Simulation summary

| formula | space group | case | functional | volume per atom [A^3/atom] |
|---|---|---|---|---|
| LiCa2Ga | Fm-3m | - | DFT-r2SCAN | 26.3 |
| Zr2GeO3 | P-6m2 | - | DFT-PBEsol | 13.2 |
| CsBiTi2O6 | P4/mmm | - | MACE-MPA-0 (machine-learned potential) | 12.8 |
| Zn$_{2}$SnTe$_{3}$ | P3m1 | - | DFT (LDA) | 31.0 |
| Li$_{5}$AgCl$_{6}$ | C2/m | - | PET-MAD-S 1.6 (machine-learned potential) | 17.8 |
| Be$_{4}$ReGa | F$\bar{4}$3m | +1% uniaxial strain along [111] | DFT-PBEsol | 9.8 |
| CoPd2Ni3 | Amm2 | - | EAM (force field) | 12.4 |
| Zr$_{2}$TiGeO$_{8}$ | Cm | -1.2% biaxial strain in the (010) plane | DFT-PBEsol | 12.8 |
| ZrSnSe$_{4}$ | P$\bar{3}$m1 | +2% biaxial strain in the (0001) plane | PET-OMat-S+D3(BJ) (machine-learned potential) | 25.8 |
| Cu$_{3}$Al | P6$_{3}$/mmc | - | DFT-PBEsol | 11.9 |
| Ca$_{2}$BiTaO$_{6}$ | I4/m | - | DFT (LDA) | 13.5 |
| InGaAlSb$_{3}$ | P3m1 | -1.2% biaxial strain in the (0001) plane | DFT-PBEsol | 30.1 |